tetragonal RuRh (P4/mmm, tetragonal) by r2SCAN => density 12.40 g/cm³, mean distance to the nearest neighbour 2.669 Å, mean distance from Rh to its 12 nearest neighbours 2.683 Å, mean distance from Ru to its 12 nearest neighbours 2.683 Å
monoclinic ZrTi₂S₂Se₄ (C2/m, monoclinic) by r2SCAN+rVV10 => density 4.668 g/cm³, mean distance to the nearest neighbour 2.509 Å, lattice constant a 13.66 Å, lattice constant b 3.590 Å, lattice constant c 8.589 Å, β of the conventional cell 106.8 °
monoclinic InGa₂AlSb₄ (Cm, monoclinic) by r2SCAN => density 5.229 g/cm³, mean distance to the nearest neighbour 2.675 Å, lattice constant a 14.64 Å, lattice constant b 4.417 Å, lattice constant c 7.660 Å, β of the conventional cell 100.0 °
HfIn (P21/m) by r2SCAN => density 11.27 g/cm³, mean distance to the nearest neighbour 3.054 Å, lattice constant a 3.116 Å, lattice constant b 5.187 Å, lattice constant c 5.350 Å, β of the conventional cell 90.02 °
orthorhombic NbVMo₄ (Cmmm, orthorhombic) by r2SCAN => density 9.379 g/cm³, mean distance to the nearest neighbour 2.713 Å, lattice constant a 4.441 Å, lattice constant b 9.459 Å, lattice constant c 4.448 Å, mean distance from the V site to its 8 nearest neighbours 2.733 Å
tetragonal Hf₃RuIn₂ (P4/mmm, tetragonal) by r2SCAN => density 11.92 g/cm³, mean distance to the nearest neighbour 2.944 Å, lattice constant a 3.122 Å, lattice constant c 12.38 Å, mean distance from the In site to its 8 nearest neighbours 3.121 Å
Ba2AuN (R-3m) by HSE06 (remark: doubtful: two programs disagree under PBEsol) => density 7.062 g/cm³
trigonal Mg₃Hg₃Se₄Te₂ (P3m1, trigonal) by r2SCAN => density 5.753 g/cm³, mean distance to the nearest neighbour 2.663 Å, lattice constant a 4.397 Å, lattice constant c 21.47 Å, mean distance from the Hg site to its 4 nearest neighbours 2.732 Å
orthorhombic ordered PtSi₀.₂₅Ge₀.₇₅ (Pmm2, orthorhombic) by r2SCAN => density 10.68 g/cm³, mean distance to the nearest neighbour 2.444 Å, lattice constant a 2.813 Å, lattice constant b 4.000 Å, lattice constant c 14.18 Å, mean distance from the Pt site to its 4 nearest neighbours 2.536 Å
monoclinic NaZn₂AlSe₃S (Cm, monoclinic) by r2SCAN => density 3.961 g/cm³, mean distance to the nearest neighbour 2.383 Å, lattice constant a 8.433 Å, lattice constant b 8.291 Å, lattice constant c 6.776 Å, β of the conventional cell 127.3 °
monoclinic Ba₂Ga₄Te₃Se₅ (Pm, monoclinic) by HSE06 => density 4.934 g/cm³, mean distance to the nearest neighbour 2.607 Å, lattice constant a 6.497 Å, lattice constant b 11.73 Å, lattice constant c 6.579 Å, β of the conventional cell 116.7 °
monoclinic In₂AlGaTeSe₃ (Cm, monoclinic) by HSE06 => density 4.867 g/cm³, mean distance to the nearest neighbour 2.589 Å, lattice constant a 6.459 Å, lattice constant b 12.63 Å, lattice constant c 6.598 Å, β of the conventional cell 118.8 °
monoclinic Al₂P₂SeS₅ (Cm, monoclinic) by r2SCAN+D3(BJ) => density 2.568 g/cm³, mean distance to the nearest neighbour 2.235 Å, lattice constant a 16.54 Å, lattice constant b 3.289 Å, lattice constant c 9.674 Å, β of the conventional cell 119.3 °
YRhTe (F-43m) by r2SCAN => density 7.713 g/cm³, mean distance to the nearest neighbour 2.816 Å, lattice constant a 6.503 Å, mean distance from the Y site to its 4 nearest neighbours 2.816 Å
monoclinic LuAlBr₄Cl₂ (C2, monoclinic) by HSE06+D3 => density 4.129 g/cm³, mean distance to the nearest neighbour 2.455 Å, lattice constant a 6.569 Å, lattice constant b 11.49 Å, lattice constant c 6.630 Å, β of the conventional cell 107.8 °
tetragonal ScInGa₂N₄ (I4̄, tetragonal) by r2SCAN => density 5.641 g/cm³, mean distance to the nearest neighbour 2.002 Å, lattice constant a 4.752 Å, lattice constant c 9.262 Å, mean distance from the Sc site to its 4 nearest neighbours 2.094 Å
Pb2STe (Pmn21) by r2SCAN+rVV10 => density 7.721 g/cm³, mean distance to the nearest neighbour 2.959 Å, lattice constant a 4.398 Å, lattice constant b 12.41 Å, lattice constant c 4.523 Å, mean distance from the Pb site to its 3 nearest neighbours 2.987 Å
monoclinic HfZrTiSeS₅ (Cm, monoclinic) by r2SCAN+D3(BJ) => density 4.676 g/cm³, mean distance to the nearest neighbour 2.490 Å, lattice constant a 13.39 Å, lattice constant b 3.593 Å, lattice constant c 8.527 Å, β of the conventional cell 105.4 °
tetragonal Ti₄AuIn₃ (P4/mmm, tetragonal) by r2SCAN => density 8.275 g/cm³, mean distance to the nearest neighbour 2.923 Å, lattice constant a 2.979 Å, lattice constant c 16.58 Å, mean distance from the Ti site to its 12 nearest neighbours 2.963 Å
hexagonal LiClF₂ (P6₃/mmc, hexagonal) by HSE06 => density 2.464 g/cm³, mean distance to the nearest neighbour 1.935 Å, lattice constant a 3.337 Å, lattice constant c 11.24 Å, mean distance from the Li site to its 6 nearest neighbours 2.145 Å
trigonal SnSc₄Se₇ (P3̄m1, trigonal) by r2SCAN+rVV10 => density 4.772 g/cm³, mean distance to the nearest neighbour 2.700 Å, lattice constant a 3.910 Å, lattice constant c 22.38 Å, mean distance from the Se site to its first shell of neighbours 2.779 Å
TaW2VP4 (C2) by r2SCAN => density 10.35 g/cm³, mean distance to the nearest neighbour 2.430 Å, lattice constant a 7.182 Å, lattice constant b 5.607 Å, lattice constant c 6.458 Å, β of the conventional cell 116.8 °
triclinic PdPt₂TeS₄Se (P1, triclinic) by r2SCAN+D3(BJ) => density 7.844 g/cm³, mean distance to the nearest neighbour 2.432 Å, lattice constant a 6.234 Å, lattice constant b 6.235 Å, lattice constant c 6.250 Å, mean distance from Pt to its 6 nearest neighbours 2.463 Å
monoclinic RbPbSbBr₄Cl₂ (C2, monoclinic) by HSE06 => density 3.700 g/cm³, mean distance to the nearest neighbour 2.837 Å, lattice constant a 7.417 Å, lattice constant b 13.10 Å, lattice constant c 7.442 Å, β of the conventional cell 92.30 °
tetragonal Na₂Ag₂Br₃I (P4/mmm, tetragonal) by HSE06 => density 4.793 g/cm³, mean distance to the nearest neighbour 2.933 Å, lattice constant a 6.092 Å, lattice constant c 5.866 Å, mean distance from Na to its 6 nearest neighbours 3.008 Å, mean distance from Ag to its 6 nearest neighbours 3.008 Å
Ga2O3 (R3m) by r2SCAN => density 6.064 g/cm³, mean distance to the nearest neighbour 1.946 Å, lattice constant a 3.151 Å, lattice constant c 17.91 Å, shortest distance from Ga to another atom 1.820 Å [expt.: Ga2O3 (corundum, R-3c): density = 6.44 g/cm³ (calculated from unit cell)]
tetragonal Au₃PS₄ (I4̄2m, tetragonal) by r2SCAN => density 7.399 g/cm³, mean distance to the nearest neighbour 2.245 Å, lattice constant a 5.576 Å, lattice constant c 10.83 Å, mean distance from the Au site to its 4 nearest neighbours 2.509 Å
orthorhombic NiFe₃ (Pmmm, orthorhombic) by r2SCAN => density 8.002 g/cm³, mean distance to the nearest neighbour 2.436 Å, lattice constant a 2.491 Å, lattice constant b 3.859 Å, lattice constant c 4.883 Å, mean distance from the Fe site to its 12 nearest neighbours 2.557 Å
hexagonal GaZn₅ (P6̄m2, hexagonal) by r2SCAN => density 7.335 g/cm³, mean distance to the nearest neighbour 2.669 Å, lattice constant a 2.669 Å, lattice constant c 14.55 Å, mean distance from the Zn site to its 12 nearest neighbours 2.753 Å
cubic ordered Sn₀.₈₇₅Si₀.₁₂₅ (P4̄3m, cubic) by r2SCAN => density 5.379 g/cm³, mean distance to the nearest neighbour 2.721 Å, lattice constant a 6.425 Å, mean distance from the Sn site to its 4 nearest neighbours 2.802 Å
rhombohedral B₄PBiSb₂ (R3m, rhombohedral) by r2SCAN => density 6.404 g/cm³, mean distance to the nearest neighbour 2.164 Å, lattice constant a 3.640 Å, lattice constant c 35.70 Å, mean distance from the Bi site to its 4 nearest neighbours 2.304 Å
tetragonal Rb₂SCl₄IBr (I4mm, tetragonal) by r2SCAN => density 3.316 g/cm³, mean distance to the nearest neighbour 2.686 Å, lattice constant a 7.447 Å, lattice constant c 9.960 Å, mean distance from the Rb site to its 12 nearest neighbours 3.666 Å